Simulation summary

[RPBE on r2SCAN geometries] AlMo3 in Pm-3n, vacancy-assisted Be migration, Be substituting for Mo together with an Mo vacancy as the initial state, whose lowest-energy solute-vacancy complex places Be on an Al site (remark: the same calculation in r2SCAN missed its lab check; an upper bound): activation energy for diffusion with a frozen-in vacancy concentration = 1.91 eV